Calculated properties

r2SCAN meta-GGA predicts that CaHf2Ir2 (space group I4/mmm) has a mean atomic volume of 22 Å3/atom.
SevenNet-l3i5 (machine-learned potential) gives In6GaP4As3 (space group R3m, no. 160) a Hill shear modulus of 30.21 GPa, a VRH-averaged elastic modulus E of 76.86 GPa, an elastic stiffness constant C11 of 99.05 GPa, an elastic stiffness constant C12 of 36.56 GPa, an elastic stiffness constant C13 of 32.42 GPa and an elastic stiffness constant C33 of 105.3 GPa.
r2SCAN meta-GGA predicts that ordered Ga0.5Al0.5Sb (space group P-4m2, no. 115) has a bulk modulus of 55 GPa.
optPBE-vdW gives BaAuIn3 (space group I4mm, no. 107) (biaxially strained by +1% in the (110) plane) a mean atomic volume of 29 Å3/atom.
r2SCAN meta-GGA predicts that MgLaNi2As2 (space group P-3m1, no. 164) has a N(E) within ~0.2 eV of EF of 0.492 states/eV per atom, a direction-averaged Drude plasma frequency of 3.797 eV, a basal-plane Drude plasma energy ħω_p of 3.677 eV, a bare c-axis plasma frequency ωp,c of 4.026 eV, a ⟨ρλ⟩ (orientational average) of 16.35 10⁻¹⁶ Ω m² and a ρλ perpendicular to the c-axis of 16.95 10⁻¹⁶ Ω m².
r2SCAN+D4 gives CaMgPO4F (space group C2/c, no. 15) a static dielectric constant of 13.
DFT (PBEsol) gives Lu2ZrRh (space group P4/mmm, no. 123) a bulk modulus of 89 GPa.
DFT (PBEsol) predicts that Ti3RuAl3Sn2 (space group P-62m) has an elastic stiffness constant C33 of 173.4 GPa, an elastic stiffness constant C44 of 66.64 GPa, a Poisson's ratio (Hill) of 0.310, a polycrystalline longitudinal sound velocity of 5.373 km s⁻¹, an aggregate shear-wave velocity VS of 2.817 km s⁻¹ and a Debye temperature derived from elastic moduli of 361.1 K.
CHGNet 0.3.0 (machine-learned potential) gives Ruddlesden-Popper barium orthostannate (space group I4/mmm, no. 139) (applied [001]–[100] shear of +1.5%) an energy relative to the unstrained structure of 0.392 meV atom⁻¹ and a stress in shear of 0.500 GPa.
As measured, AlN (P63mc) has a density of 3.25 g/cm³ (ceramic). r2SCAN meta-GGA predicts that AlN (space group R3m) has a unit-cell edge length a of 3.094 Å, a lattice constant c of 37.65 Å, a mass density of 3.271 g/cc, an average nearest-neighbor distance of 1.889 Å, a min. N–1NN distance of 1.887 Å and a largest N–ligand distance in the first coordination shell of 1.898 Å.
OFR2 predicts that ZrZn2Ga (space group I4/mmm, no. 139) has a N(E) within ~0.2 eV of EF of 0.545 states/eV per atom and a Fermi-surface average of vF of 5.825 10⁵ m/s.
PET-MAD-S 1.6 (machine-learned potential) gives ordered AlAs0.6Sb0.4 (space group Imm2, no. 44) (biaxially strained by +3% in the (001) plane) a κl,avg (300 K) of 29.92 W/(m·K) and a directionally averaged lattice thermal conductivity at 300 K without isotope scattering of 30.42 W/(m·K).
DFT (PBEsol) gives SrZnCdF6 (space group P312, no. 149) a relative permittivity εr (electronic contribution, averaged over directions) of 2.350, a long-wavelength index of refraction (isotropic average) of 1.533 and an extraordinary minus ordinary refractive index of -0.045.
LAK predicts that SrLaInSn (space group F-43m, no. 216) has a theoretical band gap Eg of 0.0 eV.
AM05 gives monocalcium aluminate (CaAl2O4) (space group P2_1/m, no. 11) (biaxially strained by -1.6% in the (001) plane) a theoretical band gap Eg of 4.9 eV.
rMS-RPBEl predicts that Mo4SiCN2 (space group Pmm2) has a mean atomic volume of 11 Å3/atom.